r2SCAN+rVV10 shifted to the HSE06 gap gives ZnSnSbAs (R3m) a calculated absorption onset energy minus bandgap of 0.32 eV, an energy at which direct absorption first reaches 10 per micrometre of 1.68 eV, a direct absorption coefficient at 589 nm of 35 per μm and a theoretical maximum power conversion efficiency of a 0.5 μm thick solar cell from direct absorption of 8.5 %.
r2SCAN+rVV10 gives Cs3TiBr7 (P4/mbm) a mean Cs Bader volume of 39.7 Å³, a mean Ti Bader volume of 9.0 Å³ and a mean Br Bader volume of 39.4 Å³.
r²SCAN predicts that K2Li2US4 (C2/m) has a mean K Bader volume of 22.0 Å³, a mean Li Bader volume of 3.4 Å³, a mean U Bader volume of 19.7 Å³ and a mean S Bader volume of 35.1 Å³.
r2SCAN+rVV10 predicts that Cr(C3H6O)2(SCN)2 (P-1) has a shear modulus of 5.5 GPa, a Young's modulus E of 14.4 GPa, a Poisson's coefficient ν of 0.31, a volumetric mass density of 1.56 g cm⁻³, a bulk modulus of 12.2 GPa and an A^U of 2.6.
r²SCAN predicts that Cr2NiPt5 (Pbam) has a mean atomic volume of 14 Å^3/atom.
r²SCAN predicts that Ti2CuSb3 (P-4m2) has a 400–700 nm absorption cross section per volume of a sphere in water in the small-particle limit of 9.8 μm²/μm³ and a 700–1350 nm absorption cross section per volume of a sphere in water in the small-particle limit of 5.7 μm²/μm³.
r²SCAN predicts that Sc6SnGe2S3 (C2/m) has a Fermi-level DOS projected onto Sc 3d orbitals (per eV per Sc atom) of 0.39, a Fermi-level DOS projected onto Sn 5s orbitals (per eV per Sn atom) of 0.002, a Fermi-level DOS projected onto Sn 5p orbitals (per eV per Sn atom) of 0.42, a Fermi-level DOS projected onto Ge 4s orbitals (per eV per Ge atom) of 0.002, a Fermi-level DOS projected onto Ge 4p orbitals (per eV per Ge atom) of 0.25 and a Fermi-level DOS projected onto S 3p orbitals (per eV per S atom) of 0.041.
r²SCAN predicts that NdGa3(BO3)4 (R32) has a 11 component of the elastic stiffness tensor in Voigt notation of 351 GPa, a 12 component of the elastic stiffness tensor in Voigt notation of 216 GPa, a 13 component of the elastic stiffness tensor in Voigt notation of 112 GPa, a 33 component of the elastic stiffness tensor in Voigt notation of 233 GPa, a 44 component of the elastic stiffness tensor in Voigt notation of 56.5 GPa and a 14 component of the elastic stiffness tensor in Voigt notation of 18.5 GPa.